| crystal | symmetry | system | functional | % of heat-carrying phonon scattering from 4ph processes | Wigner coherence term as a percentage of total κ_L |
|---|---|---|---|---|---|
| skutterudite ThOs4As12 | - | 600 K | r²SCAN | 9 | 8 |
| MgZrWO6 | P42nm | at 300 K | r²SCAN | 18 | 23 |
| V2Te2O7F2 | P-1 | at 300 K | r2SCAN+U+rVV10 | 17 | 13 |
| BaSO4 | Pnma | at 300 K | r²SCAN | 19 | 26 |